Computed values

rev-vdW-DF2 run on bare Si(001)-2×1, band of the bend of GeH bonded to Ge and two Si (2 modes per cell) at the reacting site after the step PH3(g) → PH2* + H* (at the two atoms of one dimer (bare Ge and bare Ge)), A_cell = 2.4 nm² (remark: the product may have lower forms) finished: intensity-weighted band centre (harmonic) = 540 cm⁻¹
rev-vdW-DF2 run on amorphous SiO2 with a surface OH density of 4.1 nm⁻², band of the umbrella of CH3 bonded to C (2 modes per cell) at the reacting site after the step O-H* + O-Hf(NEtMe)3* → (O)2Hf(NEtMe)2* + HNEtMe (earlier: Hf(NEtMe)4 binds at O-H and loses NEtMe as HNEtMe), A_cell = 1.5 nm² (remark: such values missed their lab check in r2SCAN+rVV10; one small patch, and a learned potential made the glass; the product may have lower forms) finished: intensity-weighted band centre (harmonic) = 1354 cm⁻¹